First-principles data

Calculations on the reaction O-H* + Ru(EtCp)2 → O-Ru(EtCp)* + EtCpH (Ru(EtCp)2 = bis(ethylcyclopentadienyl)ruthenium) at a full inhibitor layer of (dimethylamino)trimethylsilane (bound by SiMe3(NMe2) + H* → SiC3H9* + C2H7N; 2.5 per nm²), less one molecule per cell, on hydroxylated SiO2(101) in the α-cristobalite phase with 4.9 single (Q³) silanol sites per nm² (surface cell area 1.63 nm², p = 10 Pa) with transition-state theory on ωB97M-V//r2SCAN+rVV10 (remark: not checked against measurements; from a constrained structure, not a true saddle; the separated products may be too high; with estimated vibrations) yield a log10 of the net rate per site in s⁻¹, ignoring competing reactions (150 °C) of -25.8, a log10 of the net rate per site in s⁻¹, ignoring competing reactions (250 °C) of -21.5 and a log10 of the net rate per site in s⁻¹, ignoring competing reactions (350 °C) of -18.6. With ωB97M-V//r2SCAN+rVV10, we obtain for the reaction benzotriazole → C6H4N3* + H* (by N-H scission) on amorphous Al2O3 film surface with an areal OH density of 7.2/nm² (slab cell with a surface area of 1.11 nm²) (remark: not checked against measurements; one patch of a glass that a learned potential made; other bonds change too; the slab has a lower form) a reaction energy (from the separated reactants to the adsorbed products) of -1.11 eV. Calculations on randomly distributed Ti vacancies in intermetallic Al2Ti (Cmmm) (6.2 defects per 100 lattice sites, i.e. 19% of the Ti sublattice) with r2SCAN on PBEsol geometries yield a rough share of the projected density of states at the Fermi level (on Ti) of 86 % and a rough share of the projected density of states at the Fermi level (on Al) of 14 %. Calculations on the gas-phase fragmentation of MoF4Cl⁺ to F⁺ and neutral MoF3Cl with ωB97M-V//ωB97X-D3(BJ) (remark: not checked against measurements) yield a dissociation energy at 0 K of 11.28 eV. Calculations on a Ga atom (with a share of the trapped electrons; neighbours O at 1.88, 1.88 and 1.91 Å; nearest metal Ga at 2.53 Å; 1.62 Å from the defect) at an O vacancy (charge 0; the missing O was bonded to 1 In, 2 Ga and 1 Zn; nearest metals Ga at 1.6 Å, Ga at 1.7 Å, Zn at 1.8 Å, In at 2.8 Å and Ga at 3.2 Å) in amorphous mixed oxide of indium, gallium and zinc in the atomic proportions 1:3:6 with r2SCAN ΔSCF (remark: not checked against measurements; a learned potential made the glass) yield a core-level Ga 2p binding-energy shift (relative to its element's mean in the defect-free film) of 0.10 eV. Calculations on the reaction [C5H14NSi]* + Ru(EtCp)2 → EtCp* + [C5H14NSi]Ru(EtCp)* (Ru(EtCp)2 = bis(ethylcyclopentadienyl)ruthenium) at a full inhibitor layer of (dimethylamino)trimethylsilane (bound by SiMe3(NMe2) → SiC5H14N* + ½ H2; 2.0 per nm²), less one molecule per cell, on clean cobalt (0001) surface (surface cell area 1.47 nm², p = 10 Pa) with transition-state theory on rev-vdW-DF2//r2SCAN+rVV10 (remark: not checked against measurements; from a constrained structure, not a true saddle; with estimated vibrations) yield a log10 of the rate constant of the reaction from the adsorbed state in s⁻¹ (250 °C) of -24.5. Calculations on gaseous ReO(OH) (name: hydroxooxorhenium) with PBE0-D3(BJ)//ωB97X-D3(BJ) (remark: not checked against measurements) yield a vertical ionization energy of 8.37 eV, an adiabatic ionization energy of 8.31 eV, a vertical electron affinity of 1.43 eV, an adiabatic electron affinity of 1.63 eV and an anion vertical detachment energy of 1.92 eV. Calculations on the WFCl⁻ + F dissociation channel of electron attachment to an isolated WF2Cl molecule with PBE0-D3(BJ)//ωB97X-D3(BJ) (remark: not checked against measurements; a ground state's spin is unsure) yield a thermochemical threshold energy at 0 K of 4.04 eV. Calculations on the reaction Hf(NEtMe)4 → C12H31HfN4* + H* (by C-H scission; Hf(NEtMe)4 = tetrakis(ethylmethylamido)hafnium) at a full inhibitor layer of aniline (bound by aniline → C6H6N* + ½ H2; 2.0 per nm²) on clean tungsten (110) surface (surface cell area 1.48 nm², p = 10 Pa) with transition-state theory on rev-vdW-DF2//r2SCAN+rVV10 (remark: not checked against measurements; an unconfirmed saddle; with estimated vibrations) yield a Arrhenius activation energy of the reaction from the adsorbed state (250 °C) of 0.32 eV, a log10 of the rate constant of the reaction from the adsorbed state in s⁻¹ (250 °C) of 6.3, a log10 of the reverse rate constant in s⁻¹ (250 °C) of 6.3 and a log10 of the reaction probability per collision (250 °C) of -5.7. With r2SCAN-D4/SMD//B3LYP-D4, we obtain for NH3-mediated water attack that cleaves the Si–O bond of Si(CH3)(OH)2-OSiH3 (a molecular model of a low-κ organosilicate) in aqueous solution (3 additional explicit water molecules, 1 M etchant, associative mechanism) (remark: this method missed its lab check) a Gibbs energy barrier at 25 °C (largest rise from the reactants or any minimum reached first) of 62.7 kJ/mol and a log10 of the Eyring rate per bond in s⁻¹ (25 °C, 1 mol/L of etchant) of 1.8. With LC-ωPBE-D3(BJ)/SMD//B3LYP-D4, we obtain for the aqueous cleavage of the Sn-N bond of Sn(OH)3-NHSn(OH)3 (a cluster model of the oxidised surface of a nitride of Sn) by F⁻ (3 further explicit waters, etchant at 1 mol/L, a path on which the metal first binds the new group) (remark: this method missed its lab check; includes the metal's uptake of water; the metal may hold too few waters; forms with a further bridge, which can be much lower, were left out) a Gibbs energy of the reactant complex relative to the separated reactants (25 °C) of -78.9 kJ/mol, a Gibbs energy of the first transition state relative to the separated reactants (Sn-F forms, 25 °C) of -56.8 kJ/mol, a Gibbs energy of the intermediate relative to the separated reactants (with the bond whole and a new group other than water on the metal, 25 °C) of -116.4 kJ/mol, a Gibbs energy of the second transition state relative to the separated reactants (Sn-N breaks, 25 °C) of -42.4 kJ/mol and a Gibbs energy of the product complex relative to the separated reactants (25 °C) of -110.5 kJ/mol. With LAK on r2SCAN geometries, we obtain for an In atom (bonded to 6 O; to 5 O without the defect; 3.79 Å from the defect) at an O vacancy holding two H (charge 0; as two H on metals; the missing O was bonded to 2 Ga and 1 Zn; nearest metals Ga at 1.9 Å, Zn at 2.1 Å, Ga at 2.2 Å, In at 3.4 Å and Ga at 3.7 Å) in low-density amorphous structure of InGaZnO4 at 5.24 grams per cubic centimetre (remark: such values missed their lab check, which had only other elements; a learned potential made the glass) a quadrupole coupling C_Q of ¹¹⁵In of 219 MHz.